When hexagonal ordered In<sub>1.25</sub>Ga<sub>0.75</sub>O<sub>3</sub> [No. 194] is calculated with the study of doping limits (r2SCAN, against HSE06's band edges), the n-type doping limit below the conduction-band bottom is -1.82 eV.